DFT results

* TaNbNi (space group Fmmm): DFT-HSE06 DOS within ~0.2 eV of E$_F$ 0.813 states/eV per atom